{"compound": "Ga₂ScAlO₆", "space_group": "C2/m", "method": "HSE", "volume [Å³ per atom]": 10.1}
{"compound": "ordered Ge₁.₂₅Si₁.₇₅C", "space_group": "Pm", "system": "at 5 GPa", "method": "GFN1-xTB (tight binding)", "volume [Å³ per atom]": 16.1}
{"compound": "RbVN₂", "space_group": "Fd3̄m", "method": "PET-MAD-S 1.6 (machine-learned potential)", "volume [Å³ per atom]": 17.5}
{"compound": "Pb₄BiSbBr₂", "space_group": "P2/m", "method": "SCAN", "volume [Å³ per atom]": 33.6}